Simulation summary

Within HSE06+SOC, holes in Ag2HgSnS4 (I-42m) is found to have a peak thermoelectric power factor per relaxation time at 300 K of 14 ×10¹⁰ W/(m K² s), a peak thermoelectric power factor per relaxation time at 600 K of 43 ×10¹⁰ W/(m K² s) and a peak thermoelectric power factor per relaxation time at 900 K of 69 ×10¹⁰ W/(m K² s). P-type conduction in stannite CdCu2GeSe4 (#121) was studied in r2SCAN+SOC (remark: The undoped crystal's own electrons and holes change the coefficient by 10 μV/K or more up to 10¹⁹ per cm³ at 300 K, up to 10¹⁹ at 600 K and up to 10²⁰ at 900 K, and the second set's often at heavier doping and lower temperature too. Those values, of which some even have their sign reversed, hang on the gap, and on giving electrons and holes the same relaxation time. r2SCAN usually makes a gap too narrow. HSE06 gives these bands a gap of 0.82 eV), where its peak thermoelectric power factor per relaxation time at 300 K equals 13 ×10¹⁰ W/(m K² s), its peak thermoelectric power factor per relaxation time at 600 K equals 41 ×10¹⁰ W/(m K² s) and its peak thermoelectric power factor per relaxation time at 900 K equals 68 ×10¹⁰ W/(m K² s).